Simulation summary

NiAuO₂ [P6₃/mmc]; r²SCAN+U; interband ε2 (0.5 eV) 19; interband ε2 (0.75 eV) 9.3; interband ε2 (1 eV) 6.1; interband ε2 (1.25 eV) 2.5; interband ε2 (1.5 eV) 2.7; interband ε2 (2 eV) 3.2
Hf₂TiNiPd₃As₄ [Pm]; r²SCAN; nearest neighbours (Ni–As) 2.39 Å; nearest neighbours (Pd–As) 2.46 Å; nearest neighbours (Ti–As) 2.53 Å; nearest neighbours (Hf–As) 2.70 Å
Y₄Ir₇Ga₆ [Im-3m]; r²SCAN; wavelength (dip in reflectance) 650 nm; reflectance (dip in reflectance) 43 %
Ti₂Ta₄Ge₃C₃ [C2/c]; r²SCAN; calculated band gap 0.00 eV
Na2CeSbTe4 [P2/m]; r²SCAN+rVV10 shifted to the HSE06 gap; calculated onset above band gap 1.47 eV; onset of direct absorption at 10 per μm 3.04 eV; direct absorption at 589 nm 0.26 per μm; efficiency of an ideal solar cell 0.5 μm thick by direct absorption 5.7 %
La₅Au [P4/mmm]; r²SCAN; interband ε2 (3 eV) 7.9; interband ε2 (5 eV) 4.2
Cs₅NpS₆ [C2/m]; r²SCAN shifted to the HSE06 gap+SOC; calculated onset above band gap 0.04 eV; onset of direct absorption at 10 per μm 2.40 eV; direct absorption at 589 nm 1.3 per μm; efficiency of an ideal solar cell 0.5 μm thick by direct absorption 24.8 %
CaPtBi [Pnma]; r²SCAN; colour CIELAB (L*) 74; colour CIELAB (a*) 0.00; colour CIELAB (b*) 2; colour CIELAB (C*) 2